1. MgSnN2(11-20) (No. 160), 6.8 Å slab: PBEsol electron affinity 4.71 eV
2. HfTaC2 (No. 166), neutral Hf-on-Ta antisite (Hf_Ta), 28-atom supercell: LDA mean outward shift of the defect site's first shell of neighbours 0.030 Å, largest shift of a host atom 0.031 Å
3. SrCuFeO3(010) (No. 38), 5.9 Å slab: PBEsol magnetic moment 0.61 μB per atom
4. TaRe (No. 65), Nb substituting for Ta (Nb_Ta), on 1 of 16 sublattice sites: r2SCAN substitution energy 0.08 eV
5. ordered Ga0.8Al0.2As(100) (No. 82), 4.5 Å slab: PBE (remark: doubtful: it includes the strain energy of another functional's geometry) surface energy 0.99 J/m²
6. SnGeSi2O8 (No. 5): vdW-DF2 theoretical band gap 2.59 eV
7. B1 CdSe: LDA mean Fermi velocity 4.699 10⁵ m/s
8. Ni2B(101) (No. 140), 4.9 Å slab: LDA (remark: doubtful) density of states within about 0.2 eV of the Fermi level 0.566 states/eV per atom
9. GeBr2, two-dimensional structure: r2SCAN theoretical band gap 2.65 eV
10. NaLi3Ga4S8 (No. 81): LDA electron effective mass 0.31 electron masses
11. NaTl-type LiZn (Fd-3m), (111) surface, 7.0 Å film: PBEsol mean distance to the nearest neighbour 2.540 Å, distance between the film's outermost nuclei 6.492 Å, shortest distance between two atoms 2.494 Å
12. NiAg2Cu2Al5 (Cm), Zn substituting for Al (next to 4 Ag, 1 Cu and 1 Ni), 1 in 15: PBEsol density of states within about 0.4 eV of the Fermi level 0.259 states/eV per atom
13. NaLaO2 (No. 166): LDA (remark: doubtful: it includes the strain energy of another functional's geometry) formation energy -2.93 eV per atom
14. CsBrF6(11-20) (No. 148), 4.0 Å slab: PBE (remark: doubtful: it includes the strain energy of another functional's geometry) surface energy 0.06 J/m²
15. α-cristobalite SiO2(001) (No. 92), 7.0 Å slab: rev-vdW-DF2 (remark: doubtful: it includes the strain energy of another functional's geometry) surface energy 1.96 J/m²; vs measured: SiO2 (phase not stated): mean surface energy 0.307 J/m² (silica)
16. ordered Ga0.5Al0.5P(11-20) (No. 160), 5.8 Å slab: HSE06@PBE ionization energy 6.03 eV